GGA-PBEsol predicts that the (010) surface of SnSi3C (Imm2) (3.8 Å film) has a near-Fermi-level density of states (DOS, window half-width ≈ 0.2 eV) of 0.225 states/eV per atom.